Simulation summary

Calculations on Sr2AlO3H [I4mm] (+3% biaxial strain in the (110) plane, other dimensions held) with PBEsol yield a calculated direct band gap of 4.274 eV.